DFT results

| Formula | System | Theory | Remark | Result |
|---|---|---|---|---|
| α-cristobalite SiO2(101) with a single-silanol surface concentration of 4.9 × 10¹⁴ cm⁻² | reaction Al-O-H* + Sn(NMe2)4 → Al-O-Sn(NMe2)3* + HNMe2 (next cycle's ligand exchange; following O-H* + AlMe3 → O-AlMe2* + CH4 and then O-AlMe2* + H2O → O-AlMe(OH)* + CH4 and then O-AlMe(OH)* + H2O → O-Al(OH)2* + CH4; the grafted Al is bonded to one O and one OH of the surface), 1.63 nm² cell | HSE06-D3(BJ)//r²SCAN+rVV10 | not checked against measurements; includes a rearrangement of the surface; the starting surface has a lower form | adsorption energy before reaction (negative if bound) -1.63 eV |
| Cl-terminated Si0.5Ge0.5(100)-(2×1) with one Cl per dimer atom | etch step (*Ge)SiCl3 + H(g) → *Ge• + SiHCl3(g) (H• breaking the last Si-Ge back bond, from the Si side; once the site has reacted with 2 Cl2), at a site with one Si that starts bonded to Cl at 2.07, Cl at 2.07, Cl at 2.08, Cl at 2.69 and Ge at 2.55 Å, whose 2.55 Å bond breaks, 1.22 nm² cell | RPBE//r²SCAN+rVV10 | not checked against measurements; includes the strain of a crowded layer; one random arrangement of the alloy | adsorption energy before reaction (negative if bound) 0.05 eV; reaction energy (from the separated reactants to the separated products, at the best site found) -5.36 eV |